First-principles data

Task: estimate the r²SCAN+rVV10 result for the 180° domain wall on (21-30) in wurtzite ZnS (an IDB* with a kink every 2½ cells, whose step moves those kinks, at -2% biaxial strain across the polar axis) (remark: not checked against measurements).
Answer: domain-wall energy 229.6 mJ/m², domain-wall migration barrier per unit area 102.4 mJ/m², electric field at which the barrier to whole-wall motion vanishes at 0 K 25 MV/cm and polarization difference across the domain wall 136.1 μC/cm2

Q: What does ωB97M-V//r²SCAN+rVV10 give for SiH₃(NiPr₂) on clean Si₀.₅Ge₀.₅(100)-p(2×2) with buckled dimers (molecularly adsorbed at 0.82 per nm²) (remark: the same calculation in r2SCAN+rVV10 missed its lab check; one random arrangement of the alloy)?
A: The adsorption energy (negative if bound) is -1.24 eV.

Task: estimate the ωB97X-D3(BJ) result for gaseous W(SiMe3)F5 (name: pentafluoro(trimethylsilyl)tungsten).
Answer: zero-point energy correction 3.386 eV

Task: estimate the r²SCAN+rVV10 result for trisilylamine adsorbed on bare amorphous InGaZnO4 (coverage 0.86 per nm², intact) (remark: one small patch, and a learned potential made the glass; at best metastable, as a reacted form is lower in r2SCAN+rVV10).
Answer: Bader charge on the adsorbate (net, positive for electron loss) 0.23 e and vacuum energy level shift on adsorption -0.49 eV

Task: estimate the RPBE result for W at the coincidence interface of Ru(0001) with Ti-terminated TiN(111) (one solute atom per 1.01 nm², matched at 16:13 surface cells, rotated by 13.9°, TiN strained by 0.3% and 0.3%) (remark: the same calculation in r2SCAN missed its lab check; an idealized interface, with no sites tried inside the TiN; the conductor would break within itself first).
Answer: ΔW_sep per solute atom (Rice-Wang), solute on the TiN fracture surface, negative for embrittlement 2.97 eV

Q: What does ωB97M-V//ωB97X-D3(BJ) give for gaseous W(CO)4(SMe2)⁺ (cation of: tetracarbonyl(dimethyl sulfide)tungsten)?
A: The ground-state multiplicity is 2.

Task: estimate the DFT-r2SCAN result for a substitutional antimony impurity at the lanthanum site in hexagonal La₂O₃ (P-3m1, no. 164) (-2 charge state, on the oxygen site with 4 lanthanum neighbors between 2.37 and 2.45 Å) (remark: such values missed their lab check).
Answer: initial-state O 1s core-level shift ΔEB with respect to the perfect crystal for the atom at 3.7 Å from the defect centre -0.34 eV, initial-state O 1s core-level binding-energy shift relative to the perfect crystal, averaged over 2 atoms 3.8 Å from the defect center -0.45 eV and initial-state O 1s core-level shift ΔEB with respect to the perfect crystal for the atom at 4.7 Å from the defect centre -0.46 eV

Task: estimate the harmonic transition-state theory on rev-vdW-DF2 result for the reaction AlClF2* → AlClF* + F* on Al-terminated Al3Ti(110) (remark: this method missed its lab check on barriers).
Answer: log10 of the forward rate constant in s⁻¹ at 200 °C 6.3, log10 of the forward rate constant in s⁻¹ at 300 °C 7.5, log10 of the forward rate constant in s⁻¹ at 400 °C 8.3, log10 of the reverse rate constant in s⁻¹ at 300 °C, per site at unit coverages 11.4 and reactive sticking coefficient at 300 °C (log10) 0.0

Q: What does r²SCAN+rVV10 give for Y-substituted wurtzite GaN (33.3% cation-site substitution) ((0001) film, in-plane biaxial strain +3%, a single quasi-random Ga₃₂Y₁₆N₄₈ configuration) (remark: the same calculation in HSE06 missed its lab check)?
A: The calculated band gap Eg (counting any defect levels) is 1.89 eV.

Task: estimate the DFT-HSE06 result for a Si dangling-bond center (•Si≡N3) with its Si replaced by As near the interface between SiO₂ and the underlying Si₃N₄ (distance from interface 1 into the amorphous Si₃N₄: 2.0 Å) (remark: one site in one model; the glass itself may hold the carrier; the defect moves or rebonds away from this site; this method missed its lab check).
Answer: 0/-2 CTL referenced to the VBM of amorphous Si₃N₄ 3.85 eV

Task: estimate the DFT-HSE06 result for the fluorine–vacancy complex (F(O)–V(Al)) in α-Al₂O₃ (R-3c, no. 167) (ground-state structure at each charge state q) (remark: the supercell may bias an open shell's anisotropy; not checked against measurements).
Answer: hydrostatic strain-induced shift in formation energy for charge state q = 0 at ΔV/V = -1.5% 89 meV, hydrostatic strain-induced shift in formation energy for charge state q = 0 at ΔV/V = +1.5% -102 meV, strain-induced shift in formation energy under -2% in-plane biaxial strain on (001), charge state q = 0 59 meV, strain-induced shift in formation energy under +2% in-plane biaxial strain on (001), charge state q = 0 -201 meV, ΔE_form (-1% strain, uniaxial stress ∥ [100], q = 0, most stable orientation) -1 meV and ΔE_form (+1% strain, uniaxial stress ∥ [100], q = 0, most stable orientation) -46 meV

Task: estimate the DFT-HSE06 result for the aluminum–carbon complex (Al(Si)–C(Si)) in beta-Si₃N₄ (charge 0, spin 1/2, about C1 symmetry, nucleus: N with 2 Si at 1.72 Å, with the most spin).
Answer: smallest-magnitude principal value of the ¹⁴N hyperfine tensor -10.8 MHz, principal component of A(¹⁴N) with the second-largest magnitude -11.5 MHz, largest-magnitude principal component of the nitrogen-14 hyperfine interaction 97.4 MHz and core spin-polarisation contribution to the ¹⁴N Fermi contact term -35.8 MHz

Q: What does r²SCAN+rVV10 give for the etch step CF4(g) → CF3 (on 1 Pd) + F (on 3 Pd) (CF4 breaking its C-F bond) on bare Pd(111) (1.05 nm² cell) (remark: not checked against measurements; r2SCAN+rVV10's magnetism here may be an artefact)?
A: The forward activation barrier starting from the adsorbed reactant is 2.24 eV, the ΔETS (relative to the separated reactants) is 1.97 eV, the backward reaction barrier is 1.94 eV and the overall activation barrier (maximum energy increase from any state to a subsequent one) is 2.24 eV.

Task: estimate the ωB97X-D3(BJ) result for gaseous IrCp(NH3)⁺ (doublet, cation of: ammine(cyclopentadienyl)iridium).
Answer: minimum Ir–C distance between central atom and ligand 2.090 Å, longest Ir(center)–C(ligand) distance 2.234 Å, distance between Ir and N 2.135 Å and Cg–Ir–N angle (Cg = Cp ring centroid) 143 degrees

Task: estimate the scalar-relativistic r²SCAN result for an isolated pair of neutral H and V atoms (lowest electronic state found, classical scattering by the repulsive part of the potential, by centre-of-mass energy) (remark: not checked against measurements).
Answer: MTCS at 100 eV 0.786 Å², MTCS at 300 eV 0.355 Å², MTCS at 1000 eV 0.113 Å² and MTCS at 3000 eV 0.0309 Å²

Task: estimate the r²SCAN-D4//ωB97X-D3(BJ) result for the Cl-loss channel forming SiCl₃SiHCl⁻ in DEA to gaseous Si₂HCl₅ (parent molecule: pentachlorodisilane) (remark: not checked against measurements).
Answer: minimum energy thermochemically required for the reaction at 0 K 1.77 eV

Task: estimate the PBE0-D3(BJ) on r²SCAN+rVV10 geometries result for the reaction Ta-N + HF → Ta-F + H-N of one molecule with one Ta-N bond in amorphous Ta3N5 (at one 2.16 Å bond picked as typical, with the attacked Ta bonded to 7 N, and the leaving N to 4 Ta at angles of 101°, 102° and 138° to the bond) (remark: a learned potential made the glass; the molecule falls apart with no barrier; the search may have missed a lower form).
Answer: calculated cell bandgap at the Γ point after the reaction 2.85 eV

Task: estimate the HSE06+D3(BJ)//r²SCAN+rVV10 result for the MgO(100)-supported Rh_4 cluster (bare support) (best structure from the search, no reaction with the substrate) (remark: the same calculation in r2SCAN+rVV10 missed its lab check).
Answer: binding energy per atom relative to isolated adatoms (positive = bound) 1.27 eV, Eb = (E_slab + n E_atom − E_cluster/slab)/n 2.73 eV and fragmentation energy into adsorbed clusters of 2 and 2 atoms 2.50 eV

Task: estimate the DFT-r2SCAN result for an O atom (bonded to 1 Ga and 3 Zn; 3.69 Å from the defect) at interstitial H (charge -1; as a hydroxyl; nearest metals Ga at 2.3 Å, Zn at 2.4 Å, Zn at 2.7 Å, Zn at 2.8 Å and In at 3.0 Å) in amorphous In-Ga-Zn-O (In:Ga:Zn = 1:3:6) (remark: not checked against measurements; a learned potential made the glass; metals trap two of the electrons, and in HSE06 such forms are almost never as stable as charge +1; without the cell's charged background, about 0.2 eV higher per unit of positive charge; with the core hole its sign may differ).
Answer: initial-state O 1s core-level binding energy shift relative to the O average in the defect-free film 0.29 eV and defect-induced initial-state shift in the O 1s binding energy of the same atom 0.12 eV

Task: estimate the r²SCAN ΔSCF on r²SCAN+rVV10 geometries result for an Al atom (bonded to 3 C, and to 3 Mo of the surface) of intact adsorbed AlEt3 on pristine Mo(110) (θ = 0.89 nm⁻²) (remark: its lab check passed, but had no case like this; its calibration, in a metal, may not carry over; at best metastable, as a reacted form is lower).
Answer: Fermi-referenced Al 2p3/2 XPS binding energy calibrated to a single measured peak 71.99 eV

Q: What does ωB97M-V/SMD//B3LYP-D4 give for hydrolysis of the Si–N bond in the silicon nitride cluster model Si(NH₂)(OH)₂-NH₂ by water in aqueous solution (associative route in pure H₂O, 3 explicit waters in addition to the reactants) (remark: this method missed its lab check; ωB97M-V's Si-N barriers are far below those from measured etch rates)?
A: The gas-phase electronic energy term in the Gibbs free energy barrier ΔG‡ at 25 °C is 26.1 kJ/mol, the solvation part of ΔG_act (continuum model, T = 25 °C) is -22.7 kJ/mol, the zero-point component ΔE_ZPE of the Gibbs activation energy at 25 °C is 7.0 kJ/mol, the ΔH_therm contribution to ΔG‡(25 °C) is -4.1 kJ/mol and the −TΔS‡ at 25 °C is 50.6 kJ/mol.

Q: What does PBEsol on r²SCAN geometries give for La on Ti's site (0.5 Å outside the electrode's outer plane; nearest its centre are La at 0.0 Å, O at 2.2 Å and N at 2.3 Å) in a stack of (010)-oriented monoclinic HfO₂ between two (001)-oriented TiN electrodes with O added at an areal density of 3.7 nm⁻² (remark: atoms' shifts narrowly missed their lab check; one small model of the interface)?
A: The initial-state O 1s binding energy shift due to the defect, for a single atom 2.2 Å from the defect centre is -0.39 eV, the initial-state N 1s binding energy shift due to the defect, for a single atom 2.3 Å from the defect centre is -0.54 eV, the mean initial-state N 1s core-level shift (CLS) in binding energy due to the defect for 2 atoms at 2.4 Å from its centre is -0.43 eV, the initial-state N 1s binding energy shift due to the defect, for a single atom 2.5 Å from the defect centre is -0.51 eV, the initial-state O 1s binding energy shift due to the defect, for a single atom 2.6 Å from the defect centre is -0.09 eV and the initial-state N 1s binding energy shift due to the defect, for a single atom 2.7 Å from the defect centre is -0.27 eV.

Q: What does DFT-r2SCAN give for the Σ53 (950)[001] symmetric tilt grain boundary in fcc Cu?
A: The maximum interstitial hole radius (hole center to nearest nucleus) is 2.03 Å.

Q: What does ωB97M-V//ωB97X-D3(BJ) give for gaseous MoO2Br (name: bromodioxomolybdenum) (remark: a ground state's spin is unsure; spin-contaminated)?
A: The energy change of the anion on relaxation from the neutral geometry is -0.37 eV.